Computed values

[PBEsol] monoclinic Y2Ba2O5 (space group C2/m, No. 12), under uniaxial strain of -1.5% in the [100] direction: wavenumber of the lowest-lying optical phonon at the Brillouin zone centre (negative if imaginary) = 87.36 cm⁻¹, direction-averaged optical dielectric constant = 4.303, directionally averaged long-wavelength refractive index = 2.074
[optB88-vdW] 1T-SnSe2 (space group P-3m1), +2.25% shear strain between [11-20] and [0001]: strain energy = 0.361 meV/atom, shearing stress (τ) = 0.197 GPa
[PBEsol] tetragonal Ga6P2As3Sb (space group P-4m2, No. 115), ε_biax = +2% in the (001) plane (remark: without LO-TO splitting): maximum zone-center phonon frequency (no LO-TO splitting) = 339 cm⁻¹
[r2SCAN] tetragonal NaCsSe (space group P4/nmm, No. 129), with the lattice vectors of RbNaSe: low-frequency dielectric constant = 7.3
[PET-MAD-S 1.6 (machine-learned potential)] trigonal Ga3In3As4Sb2 (space group P3m1, No. 156): GH = 27.83 GPa, VRH Young's modulus = 71.19 GPa, C11 = 92.98 GPa, C12 = 34.42 GPa, C13 = 29.61 GPa, C33 = 110.2 GPa
[HSE06] orthorhombic ordered CdS0.2Te0.8 (space group Imm2, No. 44): calculated smallest direct gap = 1.334 eV
[rVV10] orthorhombic C2N2 (space group Pbca, No. 61), external pressure of 1 GPa: calculated smallest direct gap = 4.157 eV
[MS-PBEl] tetragonal Cd3BeO4 (space group I-42m, No. 121): mh* (harmonic average over directions) = 1.571 m_e